compound; space group; case; theory; remark; result
Al2 As1 Ga2 P2 Sb1; Cm; 4/4 superlattice; GFN1-xTB (tight binding); -; V/N 23.2 Å3/atom
Br6 La1 Y1; P-6; -; MACE-MPA-0 (machine-learned potential); doubtful: it relaxed to a cell whose proportions differ from the given one's by over 8%; V/N 33.3 Å3/atom
C1 Pb1 Si1 Sn1; Pm; 2/2 superlattice; r2SCAN; -; V/N 22.7 Å3/atom
Al1 Ga1 P2; P-4m2; 3/3 superlattice; GFN1-xTB (tight binding); -; V/N 22.0 Å3/atom
InGaAl2N4; P3m1; 3 + 3 superlattice; PET-OMAD-S+D3(BJ) (machine-learned potential); -; V/N 11.7 Å3/atom
Co1 Cr2 Rh1; Fm-3m; -; LDA; -; "density of states within about 0.4 eV of the Fermi energy 1.372 states/eV per atom; DOS spin polarization near E_F 44.89 %; largest single-site spin moment (m_max) 1.828 Bohr magnetons"
Bi2Se3; -; sheet; PBE+D3(BJ); -; formation energy -0.32 eV per atom
BAlSbAs; Pc; 2 + 2 superlattice; PET-OMat-S (machine-learned potential); -; "Voigt–Reuss–Hill shear modulus 44.30 GPa; E_VRH 109.3 GPa"